K4Cu2SbBi (Amm2), Sn substituting for Sb, 1 in 4 by r2SCAN meta-GGA (remark: doubtful: the moment doesn't fit the electron count, so bands are partly filled on this k-mesh) → total magnetization of the cell 0.500 Bohr magnetons, maximum site-projected spin moment 0.082 Bohr magnetons
VTiSi4 (F222), (110) facet, 4.0 Å slab by SevenNet-l3i5 (machine-learned potential) → E_surf 1.69 J/m^2